DFT results

| Crystal | System | Theory | Remark | (+1/0) charge transition level above the a-Al2SiO5 VBM [eV] | Thermodynamic transition level (+1/0), energy below the conduction band minimum of amorphous Al2SiO5 [eV] | Energy of the 0/-1 transition level relative to the valence-band edge of GaN [eV] | Energy from the 0/-1 defect transition level up to the GaN CBM [eV] | (0/-1) charge transition level above the a-Al2SiO5 VBM [eV] | Thermodynamic transition level (0/-1), energy below the conduction band minimum of amorphous Al2SiO5 [eV] |
|---|---|---|---|---|---|---|---|---|---|
| vacant N site near the boundary between Al2SiO5 and GaN(0001) | 4.1 Å into the GaN from interface 1, the Ga face, (0001), of GaN against Al2SiO5, at a site bonded to 4 Ga | hybrid DFT (HSE06) | one site in one model; this method missed its lab check | 3.74 | 1.98 | 3.06 | 0.15 | 3.84 | 1.87 |